Calculated properties

| formula | symmetry | system | method | substitutional energy [eV] |
|---|---|---|---|---|
| PtS | P42/mmc | Sc substituting for Pt, 1 in 16 | PET-MAD-S 1.6 (machine-learned potential) | -3.13 |